free-standing (111) slab of polar orthorhombic (Pca21) HfO2 with 3 cation layers, polar axis c, with 1 × (OH⁻ added on the positive face and H⁺ added on the negative face) per 45 Å² cell by r2SCAN+rVV10 (remark: not checked against measurements) -> cation interlayer distance d_1,2, counted from the positive polar face 2.954 Å, cation interlayer distance d_2,3, counted from the positive polar face 2.922 Å
unsupported (100) nanosheet comprising 6 cationic layers of orthorhombic Pbcn-ZrO2, indexed on a 5.0 × 5.6 × 5.2 Å cell, with 2 H2O taken up on each face per 29 Å² cell by r2SCAN+rVV10 (remark: not checked against measurements; the Pbcn crystal isn't quite a minimum) -> interlayer spacing between cation layers 1 and 2 (numbered from the surface, averaged over both faces) 2.584 Å, interlayer spacing between cation layers 2 and 3 (numbered from the surface, averaged over both faces) 2.450 Å, interlayer spacing between cation layers 3 and 4 (numbered from the surface, averaged over both faces) 2.557 Å